DFT results

Within r²SCAN, an O atom (bonded to 4 Ga; 2.83 Å from the defect) at an O vacancy holding two H (charge 0; as two H on metals; the missing O was bonded to 3 Ga; nearest metals Ga at 1.9 Å, Ga at 2.1 Å, Ga at 2.6 Å, Ga at 3.0 Å and Ga at 3.4 Å) in amorphous Ga-Zn mixed oxide with a molar Ga-to-Zn ratio of 5:1 (remark: not checked against measurements; a learned potential made the glass; with the core hole its sign may differ) is found to have an initial-state O 1s binding energy relative to the average for oxygen in the defect-free film of 0.62 eV and an O 1s BE shift (initial state only, same atom, defective minus pristine) of -0.16 eV.
A Ga atom (bonded to 5 O; 3.61 Å from the defect) at interstitial H (charge -1; as a hydroxyl; nearest metals Zn at 2.4 Å, Zn at 2.6 Å, Zn at 2.6 Å, Zn at 2.6 Å and Zn at 2.7 Å) in amorphous Ga-Zn mixed oxide with a molar Ga-to-Zn ratio of 1:2 was studied in r²SCAN (remark: such values missed their lab check; a learned potential made the glass; metals trap two of the electrons, and in HSE06 such forms are almost never as stable as charge +1; includes a lasting rearrangement of the glass), where its ⁷¹Ga C_Q equals -7.6 MHz and its quadrupolar asymmetry parameter η<sub>Q</sub> equals 0.79.
the aqueous cleavage of the Si-O bond of Si(OH)2-O in the ring Si(OH)2O(SiH2O)4 (a cluster model of SiO2) by F⁻ with NH4⁺ (3 more waters included explicitly, 1 mol dm⁻³ etchant with its components already associated, proceeds associatively) was studied in PBE0-D3(BJ)/SMD//B3LYP-D4 (remark: this method missed its lab check), where its Δ‡G at 25 °C (greatest increase from the reactants or any preceding local minimum) equals 58.5 kJ mol⁻¹ and its log10 of the Eyring rate constant per bond (s⁻¹) at 25 °C and 1 M preassociated etchant equals 2.6.
CHCC* on Al/Cu-terminated θ-CuAl<sub>2</sub>(101) was studied in RPBE//rev-vdW-DF2 (remark: the same calculation in rev-vdW-DF2 missed its lab check; the surface itself rearranges), where its formation energy with CH<sub>4</sub>(g) and H<sub>2</sub>(g) as reference states equals 5.82 eV.